Simulation summary

According to PBEsol, CdS$_3$SeZn$_3$ (R3m, No. 160) has a lowest optical phonon frequency at Γ (imaginary shown as negative) of 41.40 cm⁻¹. According to HSE06, CdS$_6$Se$_2$Zn$_7$ (P3m1, No. 156) has a theoretical E$_g$ of 2.48 eV.